formula & space group & case & theory & lattice parameter a [Å] & cell length b [Å] & c-axis length [Å] & average distance from the impurity site to the 2 nearest atoms [Å] & relative change in volume per atom [%] \\
\hline
triclinic Ge$_{4}$C & P$\bar{1}$, #2 & substitutional Ga on the Ge site (site 1 of 4), 1/24 substitution & r2SCAN & 3.631 & 5.328 & 9.795 & 2.155 & -0.348 \\